{"formula": "TlICl₄", "sg": "I4/mcm", "case": "(112) facet", "xc": "r2SCAN", "surface energy σ [J m⁻²]": 0.1}
{"formula": "Cu₃GaTe₄", "sg": "I4̄2m", "case": "(112) facet", "xc": "r2SCAN+rVV10", "surface energy σ [J m⁻²]": 0.6}
{"formula": "PaPt2Al", "sg": "P63/mmc", "case": "(10-16) surface", "xc": "r2SCAN", "surface energy σ [J m⁻²]": 1.8}
{"formula": "HfTiO₄", "sg": "P1̄", "case": "(001) facet", "xc": "r2SCAN", "surface energy σ [J m⁻²]": 0.9}
{"formula": "Ta₂GeC", "sg": "P6₃/mmc", "case": "(0001) facet", "xc": "r2SCAN", "surface energy σ [J m⁻²]": 2.3}
{"formula": "ScTaOs₂", "sg": "Fm3̄m", "case": "(111) facet", "xc": "r2SCAN", "surface energy σ [J m⁻²]": 3.1}
{"formula": "NaZn2InTe4", "sg": "I-4", "case": "(102) surface", "xc": "r2SCAN", "surface energy σ [J m⁻²]": 0.2}
{"formula": "CuAlTeSe", "sg": "Cc", "case": "(010) facet", "xc": "r2SCAN", "surface energy σ [J m⁻²]": 0.4}
{"formula": "BaLu2Te4", "sg": "Pnma", "case": "(100) surface", "xc": "r2SCAN", "surface energy σ [J m⁻²]": 0.4}
{"formula": "A15 Mo₃Ga", "case": "(310) facet", "xc": "r2SCAN", "surface energy σ [J m⁻²]": 2.9}
{"formula": "Y₄PdZn", "sg": "F4̄3m", "case": "(110) facet", "xc": "r2SCAN", "surface energy σ [J m⁻²]": 1.2}
{"formula": "Ta5N6", "sg": "P63/mcm", "case": "(11-21) surface", "xc": "r2SCAN", "surface energy σ [J m⁻²]": 2.3}